Computed values

KBTiO4 [I-4, tetragonal]
functional: DFT (PBEsol)
remark: doubtful: the cell is unstable against strain in DFT
elastic stiffness constant C11: 116.6 GPa
elastic stiffness constant C12: 16.90 GPa
elastic stiffness constant C13: 35.79 GPa
elastic stiffness constant C33: 112.0 GPa

Hg2Mg4SeTe5 [P3m1], +1.6% uniaxial strain along [11-20]
functional: GW (G0W0 from r²SCAN)
calculated energy band gap: 0.75 eV

Mg3Ir2Ag [P4/mmm, tetragonal]
functional: AM05
E_form: -0.21 eV/atom

K2CdSiTe4 [I-42m, tetragonal], +2.4% [110]/[001] shear strain
functional: DFT (r2SCAN)
wavenumber of the lowest-lying optical phonon at the Brillouin zone centre (negative if imaginary): 45.29 cm^-1
average electronic part of the relative permittivity: 6.029
zero-frequency electronic refractive index (directional average): 2.455

YCuS2 [P3m1, trigonal]
functional: hybrid DFT (HSE06)
cell length a: 3.928 Å
lattice parameter c: 6.159 Å
crystal density: 4.369 g/cc
average nearest-neighbor distance: 2.421 Å

diindium selenide [P-3m1, trigonal], (11-20) in-plane biaxial strain of -1.5%
functional: DFT (r2SCAN)
perpendicular strain ε_⊥ along the (11-20) normal: 1.109 %

Au5Ni [P4/mmm, tetragonal], in the unit cell of Pt5Ni
functional: DFT (r2SCAN)
calculated energy band gap: 0.00 eV

Zr2N2O [I4/mmm, tetragonal]
functional: HSE12s
calculated energy band gap: 2.83 eV

PbSi5 [C2/m, monoclinic], (001) in-plane biaxial strain of -1.2%
functional: DFT (r2SCAN)
volume per atom: 22.5 Å^3/atom

Mg4Pt2InAl [P-6m2]
functional: r²SCAN+SOC
N(E) within ~0.2 eV of E_F: 0.301 states/eV per atom

Hf2ZrTa3Mn6 [Cmmm, orthorhombic]
functional: DFT (PBEsol)
N(E) within ~0.4 eV of E_F: 0.857 states/eV per atom
spin polarization P close to the Fermi level: -15.76 %
maximum atom-resolved spin moment: 0.266 μB

Ga2SeTe2 [Imm2], +2% biaxial strain in the (001) plane
functional: DFT (r2SCAN)
largest Te–ligand distance in the first coordination shell: 2.688 Å
perpendicular strain ε_⊥ along the (001) normal: -1.746 %